First-principles data

PBEsol gives MoGeSi (Fmm2, orthorhombic) a density of states within about 0.4 eV of the Fermi level of 0.179 states/eV per atom.